Calculated properties

| Formula | Case | Method | Remark | Log10 of the uptake rate on Ru(0001) over that on HfO2 (150 °C) | Log10 of the uptake rate on Ru(0001) over that on HfO2 (250 °C) | Log10 of the uptake rate on Ru(0001) over that on HfO2 (350 °C) |
|---|---|---|---|---|---|---|
| bare Ru(0001) versus amorphous HfO2 with 6.7 OH per nm² | initial uptake of HfCl4 after the inhibitor pentanenitrile (100 Pa; a full layer wherever it stays), precursor at 10 Pa | transition-state theory on r2SCAN+rVV10 (no better than guessing on published processes) | this method missed its lab check on sticking probabilities; first steps on ideal surfaces, not a film's selectivity; one patch of a glass that a learned potential made; this approach missed its lab check on selectivity; uptake on HfO2 may be too high; uptake on Ru(0001) may be too high | 0.0 | 0.0 | 0.0 |